First-principles data

magnesium selenide (P6₃/mmc) by r2SCAN meta-GGA → atomic volume 24 Å³ per atom
AuPd₂Er₅ (P4/ncc) by r2SCAN meta-GGA → shear modulus 16 GPa, Young's modulus E 44 GPa
FeMn₂CdTe₄ (I-42m) by r²SCAN+rVV10 → atomic volume 31 Å³ per atom
Zn₄O₃S (110) surface (I-42m) by r2SCAN meta-GGA → specific surface energy 0.8 J m⁻²
W7Re2 (I4/mmm) by r2SCAN meta-GGA → atomic volume 16 Å³ per atom
AlBe₃N₃ (0001) surface (P-31m) by r2SCAN meta-GGA → specific surface energy 0.9 J m⁻²
vanadyl arsenate (P2₁/c) by r²SCAN+rVV10 → energy above the convex hull of competing phases 32 meV/atom
MoTi₁₅CuY₁₅O₅₆ (C2) by HSE06 hybrid DFT → calculated electronic band gap Eg with SOC included 1.72 eV
LiCu2Cd4Ga3Se10 (C2) by r2SCAN meta-GGA → theoretical density 5.31 g/cc, energy above the convex hull of competing phases 44 meV/atom, cohesive energy (E_coh) 3.08 eV per atom
SnGa₂CdAs₄ (I-42m) by HSE06+D3 → atomic volume 24 Å³ per atom
LiRe2Al (F-43m), (111) surface by r2SCAN meta-GGA → specific surface energy 2.3 J m⁻²
wurtzite-derived zinc silicon nitride, gallium incorporated on the zinc sublattice (Ga_Zn) by a hydrogen-like model (on r²SCAN+rVV10's band mass) (remark: a hydrogen-like estimate) → impurity donor depth below the bottom of the conduction band with the HSE06 hybrid functional 0.06 eV, distance of the deepest charge transition level from the closer band edge, calculated with HSE06 0.06 eV